Simulation summary

Compound & Symmetry & System & lab value & Functional & Remark & Result \\
\hline
YScN2 & P3m1 & - & - & r2SCAN & - & directional harmonic mean hole mass ⟨1/mh*⟩⁻¹ 0.405 mₑ \\
Y2NiZnC & No. 123 & - & - & MACE-MPA-0 (machine-learned potential) & - & minimum optical phonon frequency ω_min at the Γ point (imaginary modes negative) 26.83 1/cm \\
Ag2MgSiS3Se & No. 8 & - & - & PBEsol & - & bulk elastic modulus 64 GPa \\
Sc2S2Te & Immm & +3% biaxial strain in the (100) plane & - & r2SCAN & - & unit-cell edge length a 3.859 Å; unit-cell parameter b 5.253 Å; unit-cell parameter c 13.02 Å; volumetric mass density 3.545 g/cm3; average nearest-neighbour interatomic distance 2.640 Å; smallest first-neighbour distance of sulfur 2.565 Å \\
chalcopyrite CdSiAs2 & No. 122 & - & band gap = 1.55 eV (chalcopyrite, at Γ) & PBEsol & - & calculated lowest direct bandgap 0.600 eV \\
LaScTa2O8 & C2 & -2% biaxial strain in the (100) plane & - & r2SCAN & - & minimum optical phonon frequency ω_min at the Γ point (imaginary modes negative) 85.84 1/cm; average high-frequency dielectric constant 4.688; n_avg (long-wavelength limit, mean over directions) 2.165 \\
A15 Nb3Pt & Pm-3n & - & - & OFR2 & - & E_f -0.43 eV/atom \\
ZnAlB4 & No. 191 & - & - & RPA@r2SCAN & - & E_f 0.06 eV/atom \\
Pt4CuAl3 & No. 123 & - & - & r2SCAN+rVV10 & - & density of states within about 0.2 eV of the Fermi energy 0.250 states/eV per atom \\
Sr2AgSb & No. 166 & - & - & PBEsol & without LO-TO splitting & highest phonon wavenumber at q = 0 (without LO–TO splitting) 119 1/cm \\
TlPS2Se2 & No. 1 & fixed InPS2Se2 cell & - & PBEsol & - & minimum optical phonon frequency ω_min at the Γ point (imaginary modes negative) 56.06 1/cm \\
Sc2AlN3 & Immm & at 6 GPa & - & PBEsol & - & unit-cell edge length a 3.034 Å; unit-cell parameter b 4.371 Å; unit-cell parameter c 9.072 Å; volumetric mass density 4.386 g/cm3; average nearest-neighbour interatomic distance 2.109 Å; smallest first-neighbour distance of nitrogen 2.075 Å \\
MgHf2Sn & No. 123 & - & - & rMS-RPBEl & - & volume 21.1 Å³/atom \\
zinc-blende AlSb & - & - & smallest direct gap = 2.39 eV (zincblende, at zone centre, extrapolated to 0 K) & WC & - & calculated lowest direct bandgap 1.360 eV \\
YLu3Zn2In2 & No. 107 & - & - & PBEsol & - & density of states within about 0.4 eV of the Fermi energy 0.623 states/eV per atom; arithmetic mean of the Voigt and Reuss shear moduli 37.51 GPa; E_VRH 95.65 GPa; maximum zone-centre vibrational frequency of the computational cell 174.5 1/cm; ΔE_mix vs. P4/mmm Y2ZnIn and P4/mmm Lu2ZnIn 0.851 meV per atom; Voigt-Reuss-Hill Poisson ratio ν_VRH 0.275 \\
HgAt2 & No. 137 & - & - & optB86b-vdW & - & E_f -0.34 eV/atom \\
MgZrAuZn & No. 216 & - & - & HSE06 & - & minimum optical phonon frequency ω_min at the Γ point (imaginary modes negative) 100.1 1/cm \\
AuAlTe2 & No. 122 & - & - & MACE-MPA-0 (machine-learned potential) & - & bulk elastic modulus 47 GPa \\
SrMgRh2Ge2 & P-3m1 & - & - & r2SCAN+SOC & - & E_f -0.73 eV/atom \\
Mg6GeO8 & No. 225 & biaxially strained by -1.5% in the (001) plane & - & PBEsol & - & minimum optical phonon frequency ω_min at the Γ point (imaginary modes negative) 208.5 1/cm; lattice thermal conductivity (κxx + κyy + κzz)/3 at room temperature 15.97 W/m-K; in-plane (⊥ c) lattice thermal conductivity at room temperature 16.57 W/m-K; κL along the c axis at room temperature 14.78 W/m-K; isotropic average of the lattice thermal conductivity tensor at room temperature in the absence of isotopic disorder 16.47 W/m-K \\
Mg2Hg2ZnS5 & No. 160 & biaxially strained by -0.75% in the (11-20) plane & - & HSE06 & - & minimum optical phonon frequency ω_min at the Γ point (imaginary modes negative) 23.61 1/cm \\
LiCdP & No. 186 & - & - & PBEsol & - & C13 29.47 GPa; C33 92.78 GPa; C44 27.33 GPa; Voigt-Reuss-Hill Poisson ratio ν_VRH 0.272; polycrystalline longitudinal sound velocity 4.660 km/s; polycrystalline transverse sound velocity 2.610 km/s \\
Y2CuAgSn & No. 38 & 2 GPa & - & r2SCAN+SOC & - & volume 21.9 Å³/atom \\
TiPtS2Se2 & No. 8 & - & - & rev-vdW-DF2 & - & unit-cell edge length a 12.67 Å; unit-cell parameter b 3.542 Å; unit-cell parameter c 5.878 Å; volumetric mass density 6.377 g/cm3; average nearest-neighbour interatomic distance 2.416 Å; interaxial angle β in the conventional cell 113.4 deg \\